Calculated properties

HfNi2O5 in Cmcm
functional: r2SCAN+U
calculated band gap: 0.00 eV

Tc4Os3Al in P-6m2
functional: r2SCAN meta-GGA
calculated band gap: 0.00 eV